DFT-LDA predicts that the (100) surface of CaRh2Ge2 in P4/nmm (6.3 Å film) (remark: doubtful: it includes the strain energy of another functional's geometry) has an E_surf of 1.41 J m-2.

r²SCAN predicts that the (100) surface of intermetallic Ni3Cu4 in C2/m (10.8 Å slab) has an E_surf of 2.20 J m-2.